Simulation summary

crystal  theory  lowest Γ-point optical vibrational wavenumber [cm-1]  highest zone-centre phonon wavenumber with the longitudinal-optical (LO) correction [cm-1]
zinc blende Ge$_{0.5}$Si$_{0.5}$  r²SCAN+rVV10  418  418